[HISS] V_O defect in the interface region of GeO2 on Ge(110), 5.2 Å into the amorphous GeO2 from interface 1, site bonded to 2 Ge, E_F at the VBM of Ge, vs. O2 molecules (remark: one site in one model; not checked against measurements): formation energy, charge state +2 = 5.36 eV, formation energy, charge state +1 = 5.19 eV, formation energy, charge state 0 = 3.70 eV
[TASK] gallium vacancy near the interface of HfO2 with the (0001) surface of GaN, in GaN, 3.5 Å from interface 1 (GaN (0001), Ga face, against HfO2), 4 N neighbours (remark: one site in one model; a broken-symmetry spin state; the same calculation in HSE06 missed its lab check): effective correlation energy U_eff at charge state -1 = 0.59 eV
[RPBE//rev-vdW-DF2] CH3CH2OH* dissociation to CH2CH2OH* and H* on Rh(111) with 1.9 preadsorbed methylcyclopentadienyl groups per nm², 1.57 nm² surface supercell (remark: it binds differently on the clean surface; the clean surface's cell may differ in width): ΔΔE_TS (covered − clean, each vs. gas phase) = 0.40 eV
[r2SCAN ΔSCF] 2H-AlN, Y(Al)–Ge(Al) pair, charge +1, atom: Ge with 4 N at 1.84 to 1.89 Å, part of the defect (remark: such values missed their lab check): Ge 2p BE shift referenced to the germanium-on-aluminum defect with charge +1 = -0.10 eV, initial-state Ge 2p binding-energy shift with respect to the Ge_Al defect with charge +1 = -0.07 eV, final-state contribution to the Ge 2p core-level shift relative to Ge on the Al site in charge state +1 = -0.03 eV
[PBEsol on r2SCAN geometries] Au substituted at the Ta position in non-crystalline Ta4N, site-averaged (remark: not checked against measurements; a learned potential made the glass): substitution energy relative to bulk Au and bulk Ta = 0.97 eV
[RPBE + harmonic transition-state theory on rescaled r2SCAN geometries and vibrations] MoSi2 [I4/mmm], interstitial Cl (Cl(i)) diffusion, via Cl–Si kick-out, fastest direction in (001), Cl2 partial pressure 1 bar, dilute limit with compound formation ignored (remark: not checked against measurements; one saddle of the network is mostly a move of host atoms, with an assumed prefactor): base-10 logarithm of the permeability in atoms per meter per second at 100 °C = -108.2, base-10 logarithm of the permeability in atoms per meter per second at 400 °C = -52.0, base-10 logarithm of the permeability in atoms per meter per second at 800 °C = -25.9
[harmonic transition-state theory on optB88-vdW//rev-vdW-DF2] reaction Hf(CpH)Cl2* → HfCl2* + CpH* on Hf/N-terminated HfN(100) (remark: the same calculation in rev-vdW-DF2 missed its lab check on barriers; only an estimate, as no saddle converged): log10 of the rate constant of the forward reaction in s⁻¹ at 200 °C = 3.6, log10 of the rate constant of the forward reaction in s⁻¹ at 300 °C = 5.2, log10 of the rate constant of the forward reaction in s⁻¹ at 400 °C = 6.3, lg(k_rev/s⁻¹) at 300 °C, site-normalised, unit coverages = 8.5
[G0W0@ωB97X-D3(BJ)//ωB97X-D3(BJ)] gaseous SbMe2(NEt2), name: (diethylamido)dimethylantimony (remark: not checked against measurements): electron binding energy of occupied level 2, numbered downward from the highest with degenerate levels taken together = 8.7 eV, electron binding energy of occupied level 3, numbered downward from the highest with degenerate levels taken together = 10.7 eV, electron binding energy of occupied level 4, numbered downward from the highest with degenerate levels taken together = 11.0 eV, electron binding energy of occupied level 5, numbered downward from the highest with degenerate levels taken together = 12.1 eV, electron binding energy of occupied level 6, numbered downward from the highest with degenerate levels taken together = 12.7 eV, electron binding energy of occupied level 7, numbered downward from the highest with degenerate levels taken together = 13.0 eV
[HSE06+D3(BJ)//r2SCAN+rVV10] cluster of 6 Zn atoms on a MoTe2 monolayer, no chemical reaction with the support (remark: the same calculation in r2SCAN+rVV10 missed its lab check; a larger cell may hold a lower, longer shape): relative energy of the upright or heaped isomer with respect to the flat-lying isomer = 0.13 eV
[LDA] HfO2 in the antipolar Pbca phase with Ca substituting on 3.12% of cation sites and O-site vacancies on 1.56% (compensating) plus 3.12% (uncompensated) of O sites, stress-free, Hf31CaO61 SQS supercell, one configuration (remark: not checked against measurements): short lattice constant of the pseudocubic cell = 4.947 Å, intermediate axis length of the pseudocubic unit cell = 5.001 Å, max(a_pc, b_pc, c_pc) = 5.177 Å
[HSE06 ΔSCF on r2SCAN geometries] amorphous In-Ga oxide (In:Ga = 3:1), In atom (neighbours O at 2.05, 2.08, 2.12, 2.17 and 2.18 Å; nearest metal In at 3.25 Å; 2.64 Å from the defect) at an O vacancy (charge +2; the missing O was bonded to 4 In; nearest metals In at 2.5 Å, In at 2.6 Å, In at 2.7 Å, In at 2.8 Å and Ga at 2.9 Å) (remark: not checked against measurements; a learned potential made the glass; without the cell's charged background, about 0.2 eV higher per unit of positive charge): ΔE_B(In 3d) with respect to the pristine-film In average = 0.20 eV
[RPBE//r2SCAN+rVV10] fluorinated monoclinic ZrO2(-111) surface at a F coverage of 18.0 nm⁻², ligand transfer F* + AlCl2(CH3) → Cl* + AlFCl(CH3), which hands Cl to a top Zr atom (originally bonded to 5 F and 3 O), surface unit cell of 1.33 nm² (remark: not checked against measurements; the starting site has a lower form; the surface is metastable, as it has a lower form): relative energy of the most stable bound configuration found, referenced to the separated reactants = -0.19 eV, E(separated products) − E(most strongly bound state found) = 0.51 eV
[RPBE//r2SCAN+rVV10] hydroxylated In2O3 (bixbyite) (111), 3.4 bridging OH/nm^2, reaction O-H* + SiH2(NEt2)2 → O-SiH2(NEt2)* + HNEt2 (first ligand exchange), surface cell area 1.78 nm² (remark: not checked against measurements): ΔE_rxn from the separated reactants to the separated products = -0.01 eV, reaction energy for the lowest-energy site found, between separated reactants and separated products = -0.18 eV, E_rxn with the gaseous product still adsorbed, relative to the separated reactants = 0.93 eV, desorption energy of the gas-phase product = -0.93 eV
[PBE0-D3(BJ) on r2SCAN+rVV10 geometries] As2Se3 in non-crystalline form, reaction Se-Se + H2 → Se-H + H-Se of one molecule with one Se-Se bond, at one 2.37 Å bond picked for a low product, with the attacked Se bonded to 1 Se and 1 As, and the leaving Se to 1 Se and 1 As at an angle of 97° to the bond (remark: a learned potential made the glass): computed Γ-point band gap of the cell before the molecule is introduced = 2.58 eV, computed supercell band gap at Γ with the unreacted molecule nearby = 2.55 eV, computed band gap E_g at Γ for the transition structure = 2.29 eV, computed Γ-point band gap of the product supercell = 2.52 eV
[RPBE//rev-vdW-DF2] Si2H6 decomposition (Si2H6* → 2 SiH3*) on Si-terminated Mo3Si(110) predosed with 3.7 PF3 per nm², 1.35 nm² surface supercell (remark: the layer rearranges into a higher form than its reference, and a lower one may exist; the saddle is mainly another motion than the bond's breaking): activation energy of the reverse reaction from the separately adsorbed products = 0.75 eV, apparent activation energy relative to the gas-phase reactant = 0.57 eV
[DD-RSH-CAM] Al2AsSb [P-4m2], Cl(As) center, chemically ordered alloy: nearest-neighbour Cl–Al distance, charge state +2 = 2.41 Å, off-centre displacement of the Cl atom at charge +2 = 0.39 Å, nearest-neighbour Cl–Al distance, charge state 0 = 2.36 Å, off-centre displacement of the Cl atom at charge 0 = 1.11 Å
[r2SCAN on HSE06 geometries] HfO4Zr [Pc], W(Hf) center, polar orthorhombic phase, Hf and Zr in alternate (001) planes, charge -1, spin 3/2, about C1 symmetry, nucleus: O with 1 Zr at 2.11 Å, 1 Hf at 2.12 Å and 1 W at 2.13 Å, 2.13 Å from the atom with the most spin (remark: in a test radical the isotropic part was over 25% off the all-electron value): isotropic ¹⁷O hyperfine constant A_iso = -2.06 MHz, electron–nuclear dipolar coupling constant T for ¹⁷O (A∥ = A_iso + 2T) = 1.29 MHz
[HSE06] zircon-type HfO4Si, Mn(Hf) center, charge +1, spin 2, about Cs symmetry, nucleus: Si with 4 O at 1.59 to 1.64 Å, 2.64 Å from the atom with the most spin (remark: the ground state is unsure; the isotropic part lacks core polarization): smallest-magnitude principal value of the ²⁹Si hyperfine tensor = -3.28 MHz, intermediate-magnitude principal value of the ²⁹Si hyperfine tensor = -3.67 MHz, ²⁹Si principal hyperfine coupling constant of largest magnitude = -5.94 MHz
[r2SCAN+rVV10] β-Si3N4(0001) with 6.0 NH2/nm² and 6.0 NH/nm², band of the C-C stretch of CH3 bonded to C (mixed with the C-C stretch of C bonded to three C and Ru; the lower in wavenumber of 2 such; one mode per cell) at the reacting site after the step Ru(dmbd)(CO)3 → Ru(dmbd)(CO)2* + CO (dmbd = 2,3-dimethylbutadiene), 1.5 nm² supercell (remark: the product may have lower forms): average length of the stretching bonds = 1.499 Å, k_∥ (Cartesian, interatomic, along the bond) = 20.5 eV/Å², band composition (share of the assigned motion) = 44 %
[r²SCAN] Sr+Ta co-substituted ZrO2 with the tetragonal P42/nmc structure (cation-site fractions: 6.25% Sr, 12.5% Ta), stress-free, Zr26Ta4Sr2O64 SQS supercell, one configuration (remark: the same calculation in r2SCAN+rVV10 missed its lab check; the tetragonal cell is distorted, and is tetragonal only on average): mean static dielectric constant at fixed strain = 37.2, lowest principal low-frequency permittivity at constant strain, electronic plus ionic = 19.4, intermediate principal static κ at fixed strain = 37.4, highest principal static k value at fixed strain = 54.7
[PBE0-D3(BJ)/SMD//B3LYP-D4] cleavage of the Ge–O bond in GeH3-OH by OH⁻ in aqueous solution, associative pathway, 3 additional explicit waters, etchant concentration 1 mol/L (remark: this method missed its lab check): Gibbs energy change ΔG for forming the prereaction complex from the separated reactants at 25 °C = 10.3 kJ mol⁻¹, Gibbs free energy of the first transition state (Ge-O bond formation and H transfer) relative to the separated reactants at 25 °C = 38.4 kJ mol⁻¹, G(adduct intermediate) − G(separated reactants) at 25 °C = 33.4 kJ mol⁻¹, free energy of the second transition state (Ge–O bond breaking and hydrogen transfer) with respect to the isolated reactants at 25 °C = 38.5 kJ mol⁻¹, G(product complex) − G(separated reactants) at 25 °C = 8.9 kJ mol⁻¹
[HSE06 on r2SCAN geometries] a-In–Ga–Zn–O with cation ratio In:Ga:Zn = 2:3:1, Zn atom (bonded to 4 O; 3.13 Å from the defect) at an O vacancy holding two H (charge 0; as two H on metals; the missing O was bonded to 1 In and 2 Ga; nearest metals Ga at 2.0 Å, In at 2.1 Å, Ga at 2.5 Å, In at 3.0 Å and Ga at 3.4 Å) (remark: such values missed their lab check; a learned potential made the glass): ⁶⁷Zn NQCC (C_Q) = 27.0 MHz
[HSE06 on r2SCAN geometries] a-In-Ga-O (cation ratio In:Ga = 1:5), H atom (neighbours Ga at 1.54 Å (which has 4 O); nearest O at 2.47 and 2.50 Å) at interstitial H (charge -1; as H on metal; nearest metals Ga at 1.5 Å, Ga at 2.3 Å, Ga at 2.9 Å, Ga at 3.3 Å and In at 3.4 Å) (remark: such values missed their lab check, which had only other elements; a learned potential made the glass; usually not the lowest form at this charge): ²H QCC (C_Q) = 0.088 MHz, quadrupolar asymmetry parameter η_Q = 0.12
[HISS] regular aluminum–tin bond near the interface of amorphous Al2O3 on SnO(001), 0.7 Å into the SnO from interface 1, total charge 0, reaction: Al-Sn + HF → Al-F + H-Sn (remark: one path at one site in one model; may include a change elsewhere in the stack; the end differs between HSE06 and r2SCAN; not checked against measurements): energy of the final state relative to the initial state = -0.26 eV
[rev-vdW-DF2] elementary step Ti(HI)(NH)I3* → Ti(NH)I3* + HI* on TiN(100) with mixed N/Ti termination: r(Ti···I) of the scissile bond in the transition structure = 3.90 Å, absolute value of the transition-state imaginary frequency, frozen slab = 80 1/cm, net Bader charge on the adsorbate in the activated complex = -0.92 e, change in forward activation energy on including zero-point energy = -0.02 eV
[optB88-vdW//rev-vdW-DF2] chemisorbed H atom on cyclopentadienyl-modified Ir(211) (2.2 ligands/nm²), 1.82 nm² surface supercell (remark: the same calculation in rev-vdW-DF2 missed its lab check on clean surfaces; the clean surface's cell may differ in width): shift in adsorption energy vs. the clean surface (positive if weaker) = 0.13 eV
[r2SCAN+rVV10] pristine cobalt (0001) substrate, In atom (bonded to 3 Co of the surface) of reacted InCl3 (split into In (on Co) and 3 × Cl (on Co)), coverage 1.19 × 10¹⁴ cm⁻² (remark: other products may be lower): smallest r(In–Co) to a substrate atom = 2.62 Å, length of the longest bond from indium to surface cobalt = 2.92 Å, height h above the top non-H atom of the adsorbate-free slab = 2.4 Å
[r²SCAN] Ge-I, Te(Ge) center, energetically preferred configuration in each charge state: relaxation volume of the defect with charge +2, electron chemical potential at the VBM = 19.2 Å³, charge-state +2 relaxation volume, Fermi level pinned to the conduction band edge = 34.1 Å³, ∂E^f/∂ε_biax, (001) plane, tensile ε > 0, q = +2, E_F = VBM = -112 meV/%, dE^f/dε under [110] uniaxial tension, charge state +2, E_F = E_V = -55 meV/%
[r2SCAN with a full core hole] a-In–Ga–Zn–O with cation ratio In:Ga:Zn = 3:2:1, O atom (neighbours Ga at 1.83 Å (which has 4 O), In at 2.05 Å (5 O), In at 2.14 Å (6 O)), defect-free, melt-quenched sample 1, broadened by 1 eV, energy scale aligned to the experimental peak of ZnO (remark: not checked against measurements; a learned potential made the glass): O K-edge absorption intensity at the top of peak 1 of 3 (as a cross section) = 0.83 Mb, oxygen K-edge photoabsorption cross section at peak 2 of 3 = 1.30 Mb, O K-edge XAS peak height (absolute cross section, 3rd of 3 peaks) = 0.44 Mb
[HSE06 on r2SCAN geometries] amorphous Ga-Zn oxide (Ga:Zn = 1:5), O atom (bonded to 1 Ga and 3 Zn; 3.16 Å from the defect) at an O vacancy with one H 2.4 Å away (charge -1; as H on metal; the missing O was bonded to 4 Zn; the metals nearest to the vacant site are Zn at 1.6 Å, Zn at 1.6 Å, Zn at 1.8 Å, Zn at 2.3 Å and Zn at 3.2 Å) (remark: such values missed their lab check; a learned potential made the glass; the structure isn't a minimum in HSE06; it may ionize in a larger cell; metals trap two of the electrons, and in HSE06 such forms are almost never as stable as charge +1): ¹⁷O quadrupolar coupling constant C_Q = 3.49 MHz
[DD-r2SCAN] monoclinic Ga2O3, Va(O)–C(O) pair, 3-fold Ga-coordinated O site (mean distance 1.91 Å) and 4-fold Ga-coordinated O site (mean distance 2.01 Å), total magnetic moment 0 μB for q = +2 and 1 μB for q = +1, metastable configuration for q = +2 (remark: one charge is never the lowest (negative U); such barriers missed their lab check, and real ones can be far lower): classical electron trapping barrier from configuration-coordinate potential energy curves, defect charge +2 before capture = 1.24 eV, ΔE_b for e⁻ capture (Marcus), initial charge state +2 = 1.19 eV
[TASK on r2SCAN geometries] AlAs (F-43m) with Ge on 3.12% of the Al sites (6.8×10²⁰ cm⁻³), periodic array of neutral dopants, at the undoped r2SCAN lattice, no spin-orbit coupling (remark: not checked against measurements; other states lie between the host-like edges): computed doped-minus-undoped band gap difference using the host-like band edges = -0.012 eV